First-principles data

[hybrid DFT (HSE06)] MgZnO2 (space group Pmc21), Rh on Zn's site, an ordered alloy (remark: less sure for a partly filled d or f shell; the host's gap may be too narrow): trap level Et − Ev (2+/1+) = 0.92 eV, trap depth Ec − Et (2+/1+) = 2.95 eV, trap level Et − Ev (1+/0) = 2.05 eV, trap depth Ec − Et (1+/0) = 1.82 eV